First-principles data

Within DFT (r2SCAN), MAX-phase AlCHf₂ is found to have a shear modulus of elasticity of 114 GPa and an E-modulus of 272 GPa.

Ba₄CaOSiTe₂ [I4/mcm] was studied in r2SCAN+rVV10, where its shear modulus of elasticity equals 20 GPa and its E-modulus equals 49 GPa.

O₄RuTa [I4₁md] was studied in DFT (r2SCAN), where its shear modulus of elasticity equals 100 GPa and its E-modulus equals 264 GPa.

Within DFT (r2SCAN), MnCo2Sn3 [Cmmm] is found to have a shear modulus of elasticity of 59 GPa and an E-modulus of 147 GPa.

Within DFT (r2SCAN), N₃ScTa₂ [P6₃/mmc] is found to have a shear modulus of elasticity of 224 GPa and an E-modulus of 544 GPa.

Within DFT (r2SCAN), C₄Ge₃Ta₂Ti₄ [P-6m2] is found to have a shear modulus of elasticity of 124 GPa and an E-modulus of 306 GPa.

InGeAsO6 [P321] was studied in r2SCAN+rVV10, where its shear modulus of elasticity equals 107 GPa and its E-modulus equals 276 GPa.

Experiment gives Al3BC3 (phase not stated) a shear modulus of 64 GPa (ceramic) and a Young's modulus of 163 GPa (ceramic). Al₃BC₃ [P-3c1] was studied in DFT (r2SCAN), where its shear modulus of elasticity equals 66 GPa and its E-modulus equals 173 GPa.

Within r2SCAN+rVV10, As₂BeCs₂Mg [Ibam] is found to have a shear modulus of elasticity of 20 GPa and an E-modulus of 47 GPa.

SrMgCl4 [I41/a] was studied in r2SCAN+rVV10, where its shear modulus of elasticity equals 12 GPa and its E-modulus equals 33 GPa.

Within r2SCAN+rVV10, CsLa₂S₂Sb [P-3m1] is found to have a shear modulus of elasticity of 24 GPa and an E-modulus of 61 GPa.

Al₂BaS₁₀Si₃ [P4/mcc] was studied in r2SCAN+rVV10, where its shear modulus of elasticity equals 15 GPa and its E-modulus equals 36 GPa.

Within DFT (r2SCAN), GdO₄RbTi [P-42₁m] is found to have a shear modulus of elasticity of 42 GPa and an E-modulus of 108 GPa.

Within DFT (r2SCAN), Ge₁₆MoNSi₃₁Sn₁₅ [P1] is found to have a shear modulus of elasticity of 49 GPa and an E-modulus of 119 GPa.

AlGe₂Se₆ [C222] was studied in r2SCAN+rVV10, where its shear modulus of elasticity equals 13 GPa and its E-modulus equals 34 GPa.

BiMg₂RbTe [Pnma] was studied in r2SCAN+rVV10, where its shear modulus of elasticity equals 15 GPa and its E-modulus equals 37 GPa.

Within DFT (r2SCAN), BeSiY₂ [Amm2] is found to have a shear modulus of elasticity of 56 GPa and an E-modulus of 135 GPa.

Within r2SCAN+rVV10, Cu₂S₄SiZn [P2₁/m] is found to have a shear modulus of elasticity of 24 GPa and an E-modulus of 62 GPa.

CeO₆OsSr₂ [P2₁/c] was studied in DFT (r2SCAN), where its shear modulus of elasticity equals 51 GPa and its E-modulus equals 138 GPa.

Al₃CuY₂ [P6₃/mmc] was studied in DFT (r2SCAN), where its shear modulus of elasticity equals 60 GPa and its E-modulus equals 147 GPa.

MoSi2-type PdZr₂ was studied in DFT (r2SCAN), where its shear modulus of elasticity equals 50 GPa and its E-modulus equals 133 GPa.

HO₂Tl [R3m] was studied in r2SCAN+rVV10, where its shear modulus of elasticity equals 19 GPa and its E-modulus equals 54 GPa.

rhombohedral KNbO₃ was studied in r2SCAN+rVV10, where its shear modulus of elasticity equals 45 GPa and its E-modulus equals 123 GPa.

Within DFT (r2SCAN), S₃Sc₂ [Pnma] is found to have a shear modulus of elasticity of 49 GPa and an E-modulus of 124 GPa.